Q: What does LDA give for a 2D sheet of In2Ca2S5 in P-3m1 (layer count 2)?
A: The calculated smallest direct gap is 0.550 eV.

Q: What does r²SCAN+rVV10 give for Ag2AlBO4 in I-4?
A: The calculated smallest direct gap is 1.634 eV.

Task: estimate the r2SCAN result for MgSrBaAs2 in Cmc21.
Answer: calculated smallest direct gap 1.497 eV

Task: estimate the r2SCAN result for half-Heusler PbPtHf in F-43m.
Answer: calculated smallest direct gap 1.053 eV

Q: What does HSE06 give for the (010) facet of Mg2RaS3 in Immm (13.0 Å thick layer)?
A: The calculated smallest direct gap is 3.091 eV.

Q: What does r2SCAN give for the (100) facet of AgRaPoF in P4/nmm (4.7 Å thick layer)?
A: The calculated smallest direct gap is 0.987 eV.

Q: What does r2SCAN give for the (11-20) facet of AlCaAsO in P63mc (3.9 Å thick layer)?
A: The calculated smallest direct gap is 2.768 eV.

Q: What does evGW0@r²SCAN give for a sheet of Ga2SeS in P2/m (1 layer)?
A: The calculated smallest direct gap is 4.368 eV.